Q: What does HSE06 hybrid DFT give for (Zn, Hf)-codoped w-Al₀.₆₇Sc₀.₃₃N with Zn on 8.33% and Hf on 8.33% of cation sites (stress-free, one quasi-random Al24Sc16Hf4Zn4N48 cell, single domain) (remark: the same calculation in r2SCAN+rVV10 missed its lab check; uncertain, as one strain is very soft; functionals disagree widely)?
A: The 33 component of the piezoelectric strain tensor d is 46.3 pm/V.

Task: estimate the GGA-PBEsol result for polar orthorhombic (Pca21) HfO₂ with Y on 12.5% of the cation sites and Ta on 12.5% of the cation sites (stress-free, one quasi-random Hf24Y4Ta4O64 cell, single domain, axis 1 the long one and 3 along the polarization as counted from fluorite) (remark: not checked against measurements).
Answer: 33 component of the piezoelectric strain tensor d -2.4 pm/V, 31 component of the piezoelectric strain tensor d -3.4 pm/V, 32 component of the piezoelectric strain tensor d -1.7 pm/V, 15 component of the piezoelectric strain tensor d -3.0 pm/V, 24 component of the piezoelectric strain tensor d 8.6 pm/V and d33,f (clamped film, along c) -3.97 pm/V

Q: What does HSE06 hybrid DFT give for (Mg, Ta)-codoped w-GaN with Mg on 8.33% and Ta on 4.17% of cation sites (stress-free, one quasi-random Ga42Mg4Ta2N48 cell, single domain) (remark: the same calculation in r2SCAN+rVV10 missed its lab check)?
A: The 33 component of the piezoelectric strain tensor d is 3.5 pm/V, the 31 component of the piezoelectric strain tensor d is -1.6 pm/V, the 15 component of the piezoelectric strain tensor d is -3.0 pm/V and the d33,f (clamped film, along c) is 2.56 pm/V.

Q: What does HSE06 hybrid DFT give for wurtzite AlN with 8.33% Y on the cation sublattice, the Y atoms occupying only every other basal plane (stress-free, Al44Y4N48 cell, single domain) (remark: the same calculation in r2SCAN+rVV10 missed its lab check)?
A: The 33 component of the piezoelectric strain tensor d is 6.7 pm/V, the 31 component of the piezoelectric strain tensor d is -2.8 pm/V, the 15 component of the piezoelectric strain tensor d is -3.4 pm/V and the d33,f (clamped film, along c) is 4.83 pm/V.

Task: estimate the HSE06 hybrid DFT result for wurtzite GaN with Sr on 12.5% of the cation sites and Zr on 12.5% of the cation sites (stress-free, one quasi-random Ga36Sr6Zr6N48 cell, single domain) (remark: the same calculation in r2SCAN+rVV10 missed its lab check).
Answer: 33 component of the piezoelectric strain tensor d 6.0 pm/V, 31 component of the piezoelectric strain tensor d -2.8 pm/V, 15 component of the piezoelectric strain tensor d -4.0 pm/V and d33,f (clamped film, along c) 3.73 pm/V

Task: estimate the GGA-PBEsol result for ZrO₂ (polar orthorhombic, Pca2_1) co-doped with Al on 6.25% and Y on 6.25% of cation sites, with charge-compensating vacancies on 3.12% of the O sublattice (stress-free, one quasi-random Zr28Al2Y2O62 cell, single domain, axis 1 the long one and 3 along the polarization as counted from fluorite) (remark: not checked against measurements; a more distorted form of the stress-free polar phase is lower).
Answer: 33 component of the piezoelectric strain tensor d -4.3 pm/V, 31 component of the piezoelectric strain tensor d -3.3 pm/V, 32 component of the piezoelectric strain tensor d -1.9 pm/V, 15 component of the piezoelectric strain tensor d -4.2 pm/V, 24 component of the piezoelectric strain tensor d 11.3 pm/V and d33,f (clamped film, along c) -5.87 pm/V

Q: What does DFT-LDA give for Sr-substituted wurtzite ZnO (4.17% cation-site substitution) (stress-free, one quasi-random Zn46Sr2O48 cell, single domain) (remark: the same calculation in r2SCAN+rVV10 missed its lab check)?
A: The 33 component of the piezoelectric strain tensor d is 13.4 pm/V, the 31 component of the piezoelectric strain tensor d is -6.6 pm/V, the 15 component of the piezoelectric strain tensor d is -14.8 pm/V and the d33,f (clamped film, along c) is 6.12 pm/V.

Task: estimate the r2SCAN+rVV10 result for polar orthorhombic (Pca21) HfO2 with Yb on 6.25% of the cation sites and compensating vacancies on 1.56% of the O sites (stress-free, one quasi-random Hf30Yb2O63 cell, single domain, axis 1 the long one and 3 along the polarization as counted from fluorite) (remark: not checked against measurements).
Answer: 33 component of the piezoelectric strain tensor d -2.0 pm/V, 31 component of the piezoelectric strain tensor d -1.9 pm/V, 32 component of the piezoelectric strain tensor d -2.0 pm/V, 15 component of the piezoelectric strain tensor d -2.0 pm/V, 24 component of the piezoelectric strain tensor d 6.6 pm/V and d33,f (clamped film, along c) -3.27 pm/V

Task: estimate the r2SCAN+rVV10 result for orthorhombic Pca2_1 ZrO₂:Ge with Ge on 6.25% of cation sites and the dopants put into adjacent cation planes in turn, the planes normal to the polar phase's c axis (stress-free, Zr30Ge2O64 cell, single domain, axis 1 the long one and 3 along the polarization as counted from fluorite) (remark: not checked against measurements; uncertain, as one strain is very soft).
Answer: 33 component of the piezoelectric strain tensor d 1.3 pm/V, 31 component of the piezoelectric strain tensor d -2.1 pm/V, 32 component of the piezoelectric strain tensor d -19.7 pm/V, 15 component of the piezoelectric strain tensor d -53.9 pm/V and 24 component of the piezoelectric strain tensor d 4.9 pm/V

Task: estimate the DFT-LDA result for 50% Zr-substituted polar orthorhombic HfO₂ (Pca21) with layer-by-layer dopant filling of adjacent cation planes normal to a (stress-free, Hf16Zr16O64 cell, single domain, axis 1 the long one and 3 along the polarization as counted from fluorite) (remark: not checked against measurements).
Answer: 33 component of the piezoelectric strain tensor d -3.0 pm/V, 31 component of the piezoelectric strain tensor d -1.0 pm/V, 32 component of the piezoelectric strain tensor d -2.3 pm/V, 15 component of the piezoelectric strain tensor d -1.8 pm/V, 24 component of the piezoelectric strain tensor d 8.0 pm/V and d33,f (clamped film, along c) -4.20 pm/V

Task: estimate the DFT-LDA result for B-substituted wurtzite GaN (8.33% cation-site substitution) (stress-free, one quasi-random Ga44B4N48 cell, single domain) (remark: the same calculation in r2SCAN+rVV10 missed its lab check).
Answer: 33 component of the piezoelectric strain tensor d 2.2 pm/V, 31 component of the piezoelectric strain tensor d -1.3 pm/V, 15 component of the piezoelectric strain tensor d -2.8 pm/V and d33,f (clamped film, along c) 1.61 pm/V

Task: estimate the HSE06 hybrid DFT result for HfO₂ (polar orthorhombic, Pca2_1) co-doped with La on 12.5% and Ge on 6.25% of cation sites, with charge-compensating vacancies on 3.12% of the O sublattice (stress-free, one quasi-random Hf26La4Ge2O62 cell, single domain, axis 1 the long one and 3 along the polarization as counted from fluorite) (remark: not checked against measurements; the polar phase is strongly distorted; uncertain, as one strain is very soft).
Answer: 33 component of the piezoelectric strain tensor d -6.7 pm/V, 31 component of the piezoelectric strain tensor d -10.9 pm/V, 32 component of the piezoelectric strain tensor d 6.8 pm/V, 15 component of the piezoelectric strain tensor d -85.3 pm/V and 24 component of the piezoelectric strain tensor d -7.8 pm/V